MACE-MPA-0 (machine-learned potential) gives FeNb2Te5S (Cm) (remark: doubtful: it includes the strain energy of another functional's geometry) an energy of mixing from FeNb2S6 and FeNb2Te6 in the C2/m structure of 11.15 meV/atom.